{"compound": "oxidation of the Si–H bond in Si(OH)2F-H by HO2⁻ in water", "system": "1 M etchant, +3 explicit H2O, multi-step oxidation", "method": "LC-ωPBE-D3(BJ)/SMD//B3LYP-D4", "remark": "this method missed its lab check; the change with temperature is unreliable", "log10 of the per-bond transition state theory rate in s⁻¹ at 80 °C in 1 M etchant": -0.4}
{"compound": "monoclinic ZrO2", "space_group": "P21/c", "system": "Fe on Zr's site, charge -1, spin 5/2, about C1 symmetry, nucleus: O with 3 Zr at 2.13 to 2.24 Å and 1 Fe at 2.17 Å, 2.17 Å from the atom with the most spin", "method": "r2SCAN on HSE06 geometries", "¹⁷O quadrupole coupling constant [MHz]": -1.10, "atomic spin population (Voronoi partitioning) [electrons]": 0.087}
{"compound": "gaseous Co(NMe2)2", "system": "name: bis(dimethylamido)cobalt", "method": "r2SCAN-D4//ωB97X-D3(BJ)", "remark": "not checked against measurements", "VIE [eV]": 6.46, "EA (adiabatic) [eV]": 1.10}
{"compound": "baddeleyite-type HfO2", "system": "defect pair of a C substitutional on O and a C substitutional on O, lowest-energy configuration for each charge state", "method": "HSE06", "remark": "the supercell may bias an open shell's anisotropy; its two charges lie on unlike sites or axes; not checked against measurements", "defect level E(+1/0) − Ev, hydrostatic strain with ΔV/V₀ = -1.5% [eV]": 3.798, "(+1/0) charge transition level above the VBM at -2% biaxial strain in the (001) plane [eV]": 3.645, "(+1/0) charge transition level above the VBM at +2% biaxial strain in the (001) plane [eV]": 3.724, "defect level E(+1/0) − Ev, uniaxially stressed along [100] to -1% strain [eV]": 3.619, "defect level E(+1/0) − Ev, uniaxially stressed along [100] to +1% strain [eV]": 3.752}
{"compound": "WAl5", "space_group": "#182", "system": "stoichiometric compound", "method": "r2SCAN + transition-state theory with r2SCAN vibrations", "remark": "this method missed its lab check on diffusion in compounds; a lower path may exist", "Ea(W, ⊥ c, 300 °C) for net transport, non-tracer [eV]": 4.99, "log10 of the mass-transport (not tracer) diffusion coefficient of W in cm²/s at 100 °C in the basal plane": -66.5, "log10 of the mass-transport (not tracer) diffusion coefficient of W in cm²/s at 300 °C in the basal plane": -42.9, "log10 of the mass-transport (not tracer) diffusion coefficient of W in cm²/s at 400 °C in the basal plane": -36.4, "basal-plane Arrhenius prefactor of the net-transport diffusivity of W, not tracer [cm²/s]": 10, "activation volume for net-transport (non-tracer) diffusion of W in the basal plane [atomic volumes]": 0.58}
{"compound": "clean NiSi(010) surface (indexed in Pnma with b as the shortest axis)", "system": "F atom (bonded to Si of the surface) of reacted HF (split into F (on Si) and H (on Si)), adsorbed at an areal density of 0.89/nm²", "method": "r2SCAN+rVV10", "remark": "the thin slab distorts; the surface is metastable, as it has a lower form; other products may be lower", "F–Si bond length to the surface [Å]": 1.61, "height relative to the topmost heavy atom of the surface before adsorption [Å]": 1.6}
{"compound": "RuSi", "space_group": "#221", "system": "Si vacancy", "method": "r2SCAN + dilute-defect thermodynamics", "remark": "this method missed its lab check on diffusion in compounds", "effective formation energy at 300 °C in the stoichiometric crystal [eV]": 0.46, "effective defect formation energy E_f,eff from the local Arrhenius slope of concentration at 300 °C, off-stoichiometric with 0.2 at.% excess Ru [eV]": 0.01, "effective defect formation energy E_f,eff from the local Arrhenius slope of concentration at 300 °C, off-stoichiometric with 0.2 at.% excess Si [eV]": 0.90}
{"compound": "gas-phase dissociative ionization e⁻ + Si(OMe)2(OiPr) → Si(OMe)2⁺ + OiPr + 2 e⁻", "method": "r2SCAN-D4//ωB97X-D3(BJ)", "remark": "not checked against measurements", "minimum energy thermochemically required for the reaction at 0 K [eV]": 11.25}
{"compound": "reaction AlH(EtCp)* → Al(EtCp)* + H* on Al/Co-terminated CoAl(110)", "method": "harmonic transition-state theory on r2SCAN+rVV10//rev-vdW-DF2", "remark": "the same calculation in rev-vdW-DF2 missed its lab check on barriers; the slab's lower magnetic state isn't used", "base-10 logarithm of the forward reaction rate constant in s⁻¹ at 200 °C": 12.8, "base-10 logarithm of the forward reaction rate constant in s⁻¹ at 300 °C": 12.9, "base-10 logarithm of the forward reaction rate constant in s⁻¹ at 400 °C": 12.9, "log10 of the reverse reaction rate per site in s⁻¹ at unit coverages and 300 °C": 7.5}
{"compound": "bare copper(111)", "system": "reaction HfCl4 → HfCl3* + Cl* at a full inhibitor layer of ethanol (bound by EtOH → C2H5O* + ½ H2; 4.7 per nm²), cell footprint 1.48 nm²", "method": "r2SCAN+rVV10", "remark": "not checked against measurements; includes a rearrangement of the surface; the inhibitors move aside, over an unknown barrier", "adsorbed-product state energy with respect to the isolated reactants [eV]": -2.59}
{"compound": "overlayer of CH3 on the N-terminated (10-11) surface of ε-TaN", "system": "1.12 nm² of surface per periodic cell", "method": "rev-vdW-DF2", "remark": "a forced packing, past saturation", "electron work function at a surface coverage of 11.6 nm⁻² [eV]": 3.57, "mean net charge per adsorbate from Bader analysis, coverage 11.6 per nm² [e]": -0.26, "electron work function at a surface coverage of 12.5 nm⁻² [eV]": 4.13, "mean net charge per adsorbate from Bader analysis, coverage 12.5 per nm² [e]": -0.25, "electron work function at a surface coverage of 13.4 nm⁻² [eV]": 3.77, "mean net charge per adsorbate from Bader analysis, coverage 13.4 per nm² [e]": -0.23}
{"compound": "interstitial H in amorphous In-Ga-Zn oxide (In:Ga:Zn = 4:2:3)", "system": "168-atom sample no. 1", "method": "HISS", "remark": "a learned potential made the glass; the activation energy is too high, to judge by measurements; the highest saddle's energy is only estimated", "long-range diffusion barrier relative to the most stable site, q = +1 [eV]": 1.70}
{"compound": "amorphous oxide of In and Zn in the atomic ratio 1:3", "system": "In atom (neighbours O at 2.03, 2.10, 2.14, 2.19 and 2.24 Å; nearest metal Zn at 2.90 Å), no defects, quench #3", "method": "HSE06 ΔSCF on r2SCAN geometries", "remark": "not checked against measurements; a learned potential made the glass", "In 3d chemical shift in binding energy, referenced to the average of all In sites in the defect-free film [eV]": 0.02}
{"compound": "zinc-blende GeSi", "space_group": "#216", "system": "Ir substitutional on Ge, Δμi = 0 for all elements, relative to the elemental phases", "method": "HSE06", "remark": "not converged with the cell's size; a hybrid suits this metal reservoir poorly; not checked against measurements", "defect formation energy at mid-gap [eV]": 0.39, "lowest-formation-energy charge state at midgap [e]": 0.00, "energy of formation for net charge +1 with the electron chemical potential at the VBM [eV]": 0.08, "energy of formation for net charge 0 with the electron chemical potential at the VBM [eV]": 0.39, "energy of formation for net charge -1 with the electron chemical potential at the VBM [eV]": 1.10}
{"compound": "InGaZnO4", "space_group": "P2/m", "system": "Hg on Ga's site, with its cations ordered, net spin 1 μB at charge 0 and 0 μB at charge -1", "method": "HSE06", "remark": "such values missed their lab check", "Franck–Condon shift dFC in charge state 0, from the geometry of charge state -1 [eV]": 0.77, "SHR in charge state 0, from the geometry of charge state -1": 20, "effective phonon energy at charge 0, 0/-1 configuration coordinate [meV]": 32, "Franck–Condon shift dFC in charge state -1, from the geometry of charge state 0 [eV]": 0.84, "SHR in charge state -1, from the geometry of charge state 0": 23, "effective phonon energy at charge -1, 0/-1 configuration coordinate [meV]": 30}
{"compound": "the gas-phase dissociation GaH(PH3) → GaH + PH3", "method": "ωB97M-V//ωB97X-D3(BJ)", "remark": "not checked against measurements", "ΔE_diss(0 K) [eV]": 0.18}
{"compound": "surface reaction CHCHC(ads) + O(ads) → CCHC(ads) + OH(ads) on Rh(211)", "method": "r2SCAN+rVV10//rev-vdW-DF2", "remark": "the same calculation in rev-vdW-DF2 missed its lab check; a much lower path may exist; the slab's lower magnetic state isn't used", "Ea relative to separately adsorbed reactants [eV]": 1.64}
{"compound": "amorphous SiN:H network in which H makes up 20% of the atoms (Si44N62H26 cell)", "system": "reaction Si-H + NH3 → Si-NH2 + H2 of one molecule with one Si-H bond, 3-bond average, typical sites", "method": "rev-vdW-DF2 on r2SCAN+rVV10 geometries", "remark": "barely checked against measurements; the glass is a bond-switching model; probably about 0.2 eV too low, to judge by coupled cluster on molecules", "reaction barrier measured from the molecule's most stable state beside the bond [eV]": 2.11}
{"compound": "CuInP2S6-type monolayer of CuInP2S6 in its polar form", "system": "the polar form is taken with its dipole pointing up, in an applied vertical field D/ε0, positive upward, atoms held fixed", "method": "GGA-PBEsol", "remark": "not checked against measurements", "calculated energy band gap for an external field strength of 2 V/nm [eV]": 1.699}
{"compound": "isolated neutral K–Pd diatomic system", "system": "different orbitals for different spins, lowest state found", "method": "scalar-relativistic r2SCAN", "number of unpaired electrons (nα − nβ) at r = 0.25 Å": 1, "number of unpaired electrons (nα − nβ) at r = 0.3 Å": 1, "number of unpaired electrons (nα − nβ) at r = 0.35 Å": 3, "number of unpaired electrons (nα − nβ) at r = 0.4 Å": 1, "number of unpaired electrons (nα − nβ) at r = 0.45 Å": 1, "number of unpaired electrons (nα − nβ) at r = 0.5 Å": 1}
{"compound": "Mo interstitial in a-Si4O5N2", "system": "cell average, taking the minimum-energy configuration from each cell", "method": "r2SCAN+rVV10 on r2SCAN geometries", "remark": "not checked against measurements; a learned potential made the glass; inside a band", "transition level ε(3+/2+) measured from the VBM [eV]": -0.10}
{"compound": "TiN(111), with a full layer of F in the places of the next N", "system": "reaction F* + SiMe3(NMe2) → NMe2* + SiMe3F (SiMe3(NMe2) = (dimethylamino)trimethylsilane), 0.93 nm² cell", "method": "RPBE//r2SCAN+rVV10", "remark": "r2SCAN+rVV10 missed its lab check on barriers; a higher saddle may lie on the way; a structure isn't fully relaxed", "surface reaction barrier starting from the adsorbed state [eV]": 4.03, "ΔE‡ relative to the separated reactants [eV]": 4.37}
{"compound": "amorphous oxide of In and Zn in the atomic ratio 1:5", "system": "O atom (bonded to 1 In and 3 Zn; 3.11 Å from the defect) at an O vacancy holding one H (charge +1; as H on metal; the missing O was bonded to 1 In and 3 Zn; nearest metals Zn at 1.9 Å, Zn at 2.0 Å, In at 2.4 Å, Zn at 2.8 Å and Zn at 3.1 Å)", "method": "r²SCAN", "remark": "not checked against measurements; a learned potential made the glass; without the cell's charged background, about 0.2 eV higher per unit of positive charge; with the core hole its sign may differ", "initial-state ΔBE(O 1s) vs. the O mean in the defect-free film [eV]": 0.53, "initial-state oxygen 1s core-electron binding energy minus that of the same atom without the defect [eV]": 0.02}
{"compound": "SiO2 on Si(001) (model 2)", "system": "model's only Si atom bonded to two O, one H and one Si in the Si in a stack", "method": "PBEsol on HSE06 geometries", "remark": "atoms' shifts narrowly missed their lab check; one small model of the interface; the frozen core made Si's shifts 12% too large in test molecules", "initial-state Si 2p binding-energy shift (relative to the mean line inside the Si) [eV]": 1.00}
{"compound": "hcp Ti", "method": "RPBE", "remark": "not checked against measurements; the lattice has imaginary phonons at 295 K in one or more functionals", "(ħω_p,a)² [eV²]": 13.5, "squared Drude plasma frequency (ħω_p)² along c [eV²]": 14.3}
{"compound": "wurtzite-type AlN with dysprosium substituted on 16.7% of the cation sites", "system": "σ = 0, single SQS configuration, Al40Dy8N48", "method": "r²SCAN", "basal-plane static dielectric constant at fixed strain": 9.14, "ε33^S (static)": 11.25}
{"compound": "an isolated pair of neutral O and Cl atoms", "system": "lowest electronic state found, head-on collision, by centre-of-mass energy", "method": "scalar-relativistic LDA", "remark": "not checked against measurements", "distance of closest approach r0 at E = 1 eV [Å]": 1.178, "distance of closest approach r0 at E = 3 eV [Å]": 1.139, "distance of closest approach r0 at E = 10 eV [Å]": 1.047, "distance of closest approach r0 at E = 30 eV [Å]": 0.915, "distance of closest approach r0 at E = 100 eV [Å]": 0.735, "distance of closest approach r0 at E = 300 eV [Å]": 0.540}
{"compound": "bulk TiO2", "space_group": "P42/mnm", "system": "etch reaction TiO2(s) + 4 CF3COOH(g) → Ti(CF3COO)4(g) + 2 H2O(g)", "method": "RPBE//r2SCAN+rVV10", "remark": "only r2SCAN+rVV10 has a lab check's verdict", "net reaction energy per atom removed [eV]": 0.65}
{"compound": "hydroxylated α-Al2O3(0001) surface (15.3 bridging OH nm⁻²)", "system": "reaction O-H* + O-MoF5* → (O)2MoF4* + HF (later ligand exchange; following O-H* + MoF6 → O-MoF5* + HF; the grafted Mo is bonded to one O of the surface), cell cross-section 1.37 nm² parallel to the surface", "method": "r2SCAN+rVV10", "QTAIM (Bader) charge of the reacting O atom at the transition state [e]": -1.30, "QTAIM (Bader) charge of the reacting H atom at the transition state [e]": 0.69, "QTAIM (Bader) charge of the reacting Mo atom at the transition state [e]": 3.04, "QTAIM (Bader) charge of the reacting F atom at the transition state [e]": -0.71}
{"compound": "thermal RhSi ALD (pulse order: RhH(PF3)4 → SiH4 → H2, substrate: Si-terminated RhSi(011), prototype: MnP, axes: b < a < c)", "system": "doses: 10 Pa for 2 s then 100 Pa for 10 s then 100 Pa for 10 s, with 5 s purges", "method": "a mean-field microkinetic model on RPBE//rev-vdW-DF2 (worse than guessing on published processes)", "remark": "this model missed its lab check; growth from the precursor alone may be false; some by-products' volatility is assumed; no growth of RhSi; that may be false, as this functional puts deposition too far uphill", "net Rh atom uptake per ALD cycle at 100 °C [atoms/nm²]": 0.00, "net Si atom uptake per ALD cycle at 100 °C [atoms/nm²]": 0.00, "net Rh atom uptake per ALD cycle at 200 °C [atoms/nm²]": 0.00, "net Si atom uptake per ALD cycle at 200 °C [atoms/nm²]": 0.00, "net Rh atom uptake per ALD cycle at 300 °C [atoms/nm²]": 0.00, "net Si atom uptake per ALD cycle at 300 °C [atoms/nm²]": 0.00}
{"compound": "hexagonal La2O3(0001) hydroxylated to 10.0 OH/nm²", "system": "reaction O-H* + AlMe2Cl → O-AlMeCl* + CH4 (first ligand exchange), cell cross-section 1.20 nm² parallel to the surface", "method": "HSE06-D3(BJ)//r2SCAN+rVV10", "remark": "not checked against measurements", "adsorption energy before reaction (negative if bound) [eV]": -3.02, "reaction energy from separated reactants to separated products [eV]": -3.84, "ΔE_rxn from the separated reactants to the adsorbed products, prior to desorption [eV]": -4.08, "product desorption energy [eV]": 0.24}
{"compound": "(001)-oriented SrRuO3/P4mm-BaTiO3/SrRuO3 heterostructure with RuO2-terminated electrodes under short-circuit boundary conditions", "system": "17 cation planes thick, ending in BaO, at -1% biaxial strain, cubic perovskite SrRuO3 strained to fit the film, abrupt single-domain model, at the interface that the polarization points toward", "method": "r2SCAN+rVV10", "remark": "not checked against measurements", "interlayer spacing between the last cation layer of the film and the first electrode layer [Å]": 1.98, "interface-plane rumpling on the electrode side [Å]": 0.02, "total Bader charge in the interface-side half of the electrode slab [e/nm²]": -1.90, "avg. Bader charge, outermost film O [e]": -1.20, "max. height of film O above the film's terminating cation layer [Å]": -0.12}